Formula  Space group  Functional  Remark  Mean electron effective mass [m_e]
AgCsMgSe₂  Cmme, #67  r2SCAN  -  0.38
Hf2ZrTiS4Se4  C2/m  r2SCAN+D3(BJ)  doubtful  0.50
Pb₂S₅SeZr  P3m1, #156  HSE06+D3(BJ)  -  0.46
Br₄GeNa₂  Cmmm, #65  PBEsol  -  0.54